Li2CrO3 in C2/c | r2SCAN+U | computed band-gap energy: 1.87 eV
hexagonal Cr2GaN in P63/mmc | hybrid DFT (HSE06) | computed band-gap energy: 0.00 eV
triclinic Zr3Po3Cl14 in P-1 | HSE06+D3 | computed band-gap energy: 1.80 eV
monoclinic NbCl4 (niobium tetrachloride) in C2/m, start: r²SCAN | GW (G0W0 from r2SCAN) | computed band-gap energy: 2.62 eV
orthorhombic Na4CuAgSb2 in Amm2 | hybrid DFT (HSE06) | computed band-gap energy: 1.00 eV
rhombohedral RbTlBaCr2O8 in R3m | DD-r2SCANH with spin-orbit coupling | computed band-gap energy: 4.90 eV
Rb2Pb2O3 in I213 | DFT (r2SCAN) | computed band-gap energy: 2.15 eV
rhombohedral CsGaH3 in R-3m | DFT (r2SCAN) | computed band-gap energy: 3.83 eV
orthorhombic GaTeCl in Pnnm | hybrid DFT (HSE06) | computed band-gap energy: 3.05 eV
rhombohedral Cs6WO6 in R-3 | DFT (r2SCAN) | computed band-gap energy: 2.57 eV
Cs2MnCl6 in Fm-3m | r2SCAN+rVV10 | computed band-gap energy: 1.55 eV
trigonal Zn2AlSbSe2 in P3m1 | hybrid DFT (HSE06) | computed band-gap energy: 0.91 eV
monoclinic Pb2OS in P21/m | hybrid DFT (HSE06) | computed band-gap energy: 1.58 eV
Hg5Cl4 in C2/m | r2SCAN+rVV10 | computed band-gap energy: 2.01 eV
orthorhombic MgPdAs in Pnma | DFT (r2SCAN) | computed band-gap energy: 0.00 eV
orthorhombic BaPbSi2O6 in Cmcm | an optimally tuned hybrid with spin-orbit coupling | computed band-gap energy: 6.14 eV